Formula, Symmetry, System, Functional, Remark, Result
RuO4 adsorbed on the α-quartz SiO2 (0001) surface (9.7 geminal silanols nm⁻²), -, "coverage 0.70 × 10¹⁴ cm⁻², molecular state", HSE06-D3//r2SCAN+rVV10, the same calculation in r2SCAN+rVV10 missed its lab check, "adsorption energy, defined as E(adsorbate/surface) − E(surface) − E(free adsorbate) -0.38 eV"
chlorine-passivated silicon (001) surface with 2×1 periodicity, -, "reaction SiH4(g) + Cl* → SiH3* + HCl(g) (exchange with a surface group; the two bonds swap partners) at a surface Si atom, periodic surface cell, 2.36 nm²", transition-state theory on HSE06-D3(BJ)//r2SCAN+rVV10, not checked against measurements; other bonds change too, log10 of the reaction rate per free site in s⁻¹ from the gas at 1 Torr and 400 °C -10.0; log10 of the reaction rate per free site in s⁻¹ from the gas at 1 Torr and 600 °C -6.9; log10 of the reaction rate per free site in s⁻¹ from the gas at 1 Torr and 800 °C -4.9; log10 of the reaction rate per free site in s⁻¹ from the gas at 1 Torr and 1000 °C -3.6
gas-phase reaction CoCp(CO)2 + SiH(NH2)3 → CoH(CO)2 + Si(NH2)3(cyclo[CHCHCHCHCH]), -, second reactant: a molecular model of a hydride on nitride; surface modeled: silicon nitride, CCSD(T)//ωB97X-D3(BJ), not checked against measurements, heat of reaction ΔH at 298 K 266.7 kJ mol⁻¹
HfBr4 adsorbed on Si-terminated HfSi(210) (axes b < c < a), -, -, RPBE//rev-vdW-DF2, the same calculation in rev-vdW-DF2 missed its lab check on binding energies, "harmonic-oscillator adsorption free energy at 10 Pa, 200 °C 0.29 eV; harmonic-oscillator adsorption free energy at 10 Pa, 300 °C 0.57 eV; harmonic-oscillator adsorption free energy at 10 Pa, 400 °C 0.85 eV"
tungsten disilicide (WSi2), "I4/mmm, no. 139", "Al at the Si position, element-rich limits at μi = μi(pure element) or where a vacancy formation energy reaches zero, other compounds neglected", optB86b-vdW on r2SCAN geometries, not checked against measurements; may not be converged with the cell's size, "Al impurity formation energy in the W-rich limit, referenced to bulk Al -0.54 eV; Al impurity formation energy in the Si-rich limit, referenced to bulk Al -0.08 eV"
the gas-phase dissociative ionization e⁻ + XeF → Xe + F⁺ + 2 e⁻, -, -, B2GP-PLYP-D3(BJ)//ωB97X-D3(BJ), not checked against measurements, thermochemical threshold Eth(0 K) 17.49 eV
the gas-phase reaction TiCl(OiPr)3 → Ti(OiPr)3 + Cl, -, -, a collision-limit estimate on ωB97M-V//PBE0-D3(BJ), not checked against measurements, log10 of an upper bound on the high-pressure rate constant in s⁻¹ at 200 °C -27.6; log10 of an upper bound on the high-pressure rate constant in s⁻¹ at 300 °C -19.6; log10 of an upper bound on the high-pressure rate constant in s⁻¹ at 400 °C -14.0
single Ir atom on free-standing graphene with a six-atom vacancy (one ring removed) whose 6 edge atoms are each terminated by one H, -, -, HSE06+rVV10 on r2SCAN+rVV10 geometries, not checked against measurements; a trap on the path costs more to leave; leaving the opening costs more, "permeation barrier across the sheet, referenced to the landing site 0.43 eV"